Calculations on Sn2AgLa5 (space group #139) with r²SCAN yield a mean Bader basin volume (La) of 27.5 Å³, a mean Bader basin volume (Ag) of 29.6 Å³ and a mean Bader basin volume (Sn) of 38.8 Å³. Calculations on Zn2Co3Ti (space group #65) with r²SCAN yield a mean Bader basin volume (Ti) of 9.2 Å³, a mean Bader basin volume (Co) of 13.3 Å³ and a mean Bader basin volume (Zn) of 11.9 Å³. With r2SCAN+rVV10, we obtain for Ta4OTe9I4 (space group C2/c) a mean Bader basin volume (Ta) of 14.8 Å³, a mean Bader basin volume (O) of 9.6 Å³, a mean Bader basin volume (Te) of 36.1 Å³ and a mean Bader basin volume (I) of 46.4 Å³. Calculations on Pt9CoHf2 (space group #123) with r²SCAN yield a mean Bader basin volume (Hf) of 11.2 Å³, a mean Bader basin volume (Co) of 10.2 Å³ and a mean Bader basin volume (Pt) of 17.2 Å³. Calculations on TaTlS4 (space group #15) with r2SCAN+rVV10 yield a mean Bader basin volume (Tl) of 30.1 Å³, a mean Bader basin volume (Ta) of 12.5 Å³ and a mean Bader basin volume (S) of 27.3 Å³. With r²SCAN, we obtain for YNiRuB2 (space group I-4m2) a mean Bader basin volume (Y) of 14.2 Å³, a mean Bader basin volume (Ni) of 11.7 Å³, a mean Bader basin volume (Ru) of 16.1 Å³ and a mean Bader basin volume (B) of 11.2 Å³. Calculations on CeCaH5 (space group #109) with r²SCAN yield a mean Bader basin volume (Ca) of 13.1 Å³, a mean Bader basin volume (Ce) of 19.5 Å³ and a mean Bader basin volume (H) of 9.5 Å³. Calculations on Ag2BaP4 (space group #70) with r²SCAN yield a mean Bader basin volume (Ba) of 27.0 Å³, a mean Bader basin volume (Ag) of 20.9 Å³ and a mean Bader basin volume (P) of 21.1 Å³.